DFT results

* CaAu2In in P4/mmm: MS2 volume 21.1 Å³ per atom
* RbGeH2 in C2, monoclinic: DFT-HSE06 calculated band gap 2.63 eV
* AgCuTlInTe4 in I-4, tetragonal: DFT-PBEsol formation energy -0.14 eV per atom
* ordered Ga1.5Al0.5O3 in R-3, rhombohedral: DFT-r2SCAN highest zone-centre vibration of the computed cell 769.5 cm⁻¹
* In5AsP2SO2 in Pmm2, orthorhombic: DFT-PBEsol highest zone-centre vibration of the computed cell 505.7 cm⁻¹
* baddeleyite-type TiO2 in P21/c, +3% biaxial strain in the (001) plane, other dimensions held: DFT-HSE06 calculated band gap 4.05 eV; vs lab value: unstrained TiO2 (phase not stated): band gap = 3.0 eV (298 K)
* Nb2VMo in C2, monoclinic: SOGGA density of states within about 0.4 eV of the Fermi level 1.087 states/eV per atom, energy of mixing from V3Mo and Nb3Mo in the Immm structure 35.15 meV/atom
* V6Mo3Al2Zn in Immm, orthorhombic: DFT-PBEsol (remark: without LO-TO splitting) highest zone-center phonon 369 cm⁻¹
* Na2LiSb in F-43m, cubic: MVS calculated band gap 1.70 eV
* NbRh2Zn in Fm-3m, cubic: rMS-RPBEl density of states within about 0.2 eV of the Fermi level 0.758 states/eV per atom, mean Fermi velocity 2.713 10⁵ m/s
* MnSnF6 in Fm-3m, cubic: PET-OMat-S (machine-learned potential) (remark: not the ground state) longitudinal speed of sound in a polycrystal 5.561 km/s, transverse speed of sound in a polycrystal 2.848 km/s, elastic Debye temperature 365.4 K
* Li7TaO6 in R3, rhombohedral, ε_biax = +2.4% in the (0001) plane: PET-OMat-S+D3(BJ) (machine-learned potential) energy relative to the unstrained cell 5.772 meV/atom, mean in-plane stress, positive in tension 4.134 GPa